crystal & symmetry & system & functional & remark & result \\
\hline
A15 Nb$_{3}$Sn & Pm-3n, cubic & - & HSE12s & doubtful: the cell's symmetry or starting geometry may have kept it from a lower structure & DOS near E$_{F}$ (about ±0.2 eV) 1.259 states/eV per atom \\
TiNbNi$_{2}$Zn$_{2}$ & P-3m1, trigonal & - & HLE17 & - & DOS near E$_{F}$ (about ±0.2 eV) 0.660 states/eV per atom \\
Y$_{2}$Pt$_{2}$In & P4/mbm, tetragonal & +1.5% equibiaxial strain in (001) & HSE06 hybrid DFT & doubtful & DOS near E$_{F}$ (about ±0.2 eV) 0.382 states/eV per atom; strain energy 5.151 meV per atom \\
Co5Al4Pb & P4/mmm & - & DFT-LDA & - & DOS near E$_{F}$ (about ±0.2 eV) 0.550 states/eV per atom; maximum atom-resolved spin moment 0.000 μ_B \\
Ti$_{6}$MoCu & Pmmm, orthorhombic & - & HISS & - & DOS near E$_{F}$ (about ±0.2 eV) 0.921 states/eV per atom \\
NiCu$_{6}$ & C2/m, monoclinic & - & r2SCAN meta-GGA & - & DOS near E$_{F}$ (about ±0.2 eV) 0.405 states/eV per atom \\
Sn$_{3}$SSe$_{2}$Te$_{3}$ & P3m1, trigonal & constrained to the Pt$_{3}$SSe$_{2}$Te$_{3}$ lattice & rev-vdW-DF2 & doubtful & DOS near E$_{F}$ (about ±0.2 eV) 0.394 states/eV per atom \\
Mg$_{2}$ScAs$_{2}$ & P-3m1, trigonal & -1% equibiaxial strain in (10-10) & vdW-DF-cx & - & DOS near E$_{F}$ (about ±0.2 eV) 0.446 states/eV per atom \\
Ti$_{2}$Cu$_{3}$ & P4/nmm, tetragonal & - & DFT (PBEsol) & - & DOS near E$_{F}$ (about ±0.2 eV) 0.477 states/eV per atom; spin polarisation near the Fermi level -5.51 %; maximum atom-resolved spin moment 0.245 μ_B \\
HfFe$_{5}$ & F-43m, cubic & +2% equibiaxial strain in (001) & r2SCAN meta-GGA & - & DOS near E$_{F}$ (about ±0.2 eV) 0.365 states/eV per atom; spin polarisation near the Fermi level -21.30 %; maximum atom-resolved spin moment 3.073 μ_B; M$_{orb}$ for the most magnetic atomic species 0.044 μ_B; strain energy 9.401 meV per atom; avg. in-plane stress (+ = tension) 5.419 GPa \\
NbMo$_{3}$CN$_{3}$ & P3m1, trigonal & under biaxial strain of +2.4% in the (0001) plane, other dimensions fixed & LAK & - & DOS near E$_{F}$ (about ±0.2 eV) 0.333 states/eV per atom \\
beta-TaRu & - & - & AM05+SOC & - & DOS near E$_{F}$ (about ±0.2 eV) 1.524 states/eV per atom; average band velocity magnitude at E$_{F}$ 3.376 10⁵ m/s \\